DFT results

crystal; symmetry; case; functional; remark; solute–vacancy binding energy (positive = attractive) [eV]
ZrN; Fm-3m; Os migration by the vacancy mechanism, on N's site, paired with a vacancy of N; RPBE on r2SCAN geometries; not checked against measurements; 0.04
Mo₃Al; #223; zinc diffusing by the vacancy mechanism, Mo-site substitutional–vacancy pair, vacancy also on the Mo site; RPBE on r2SCAN geometries; not checked against measurements; 0.86
Ta₂AlC; #194; lanthanum diffusing by the vacancy mechanism, Al-site substitutional–vacancy pair, vacancy also on the Al site; r2SCAN; "not checked against measurements; the host rearranges differently round the pair and the lone vacancy; in the lowest pair an atom of Ta has filled the Al vacancy and left its own site empty"; 1.10
Ni₂Al₃; #164; beryllium diffusing by the vacancy mechanism, Ni-site substitutional–vacancy pair, vacancy also on the Ni site; PBEsol on r2SCAN geometries; not checked against measurements; 0.04
ZrSi₂; #63; lanthanum diffusing by the vacancy mechanism, substitutional on the Si site, bound to V_Si, lattice parameters c < a < b; PBEsol on r2SCAN geometries; not checked against measurements; 2.59
WSi₂; #139; iridium diffusing by the vacancy mechanism, from substitutional Ir on the Si sublattice plus an Si vacancy, the most stable pair having Ir on an W site; RPBE on r2SCAN geometries; "not checked against measurements; may not be converged with the cell's size; the host rearranges differently round the pair and the lone vacancy"; 0.66
IrAl; #221; antimony diffusing by the vacancy mechanism, Al-site substitutional–vacancy pair, vacancy also on the Al site; PBEsol on r2SCAN geometries; "not checked against measurements; may not be converged with the cell's size"; 0.69
RuTi; #221; germanium diffusing by the vacancy mechanism, Ru-site substitutional–vacancy pair, vacancy also on the Ru site; RPBE on r2SCAN geometries; not checked against measurements; 0.24